Task: estimate the GGA-PBEsol result for a (100)-oriented surface of Mo2CSi [Pmn21] (t_film = 8.9 Å).
Answer: work function Φ 4.46 eV

Q: What does r²SCAN give for the (100) surface of AgNiIn [I4mm] (4.7 Å film)?
A: The work function Φ is 4.30 eV.

Task: estimate the r²SCAN result for a (001)-oriented surface of CsSeO4 [I41/amd] (t_film = 3.6 Å).
Answer: work function Φ 7.68 eV

Task: estimate the GGA-PBEsol result for a film with its surfaces parallel to the (111) planes of Ir (about 11 Å thick, with rhodium in place of the outermost iridium).
Answer: work function Φ 5.27 eV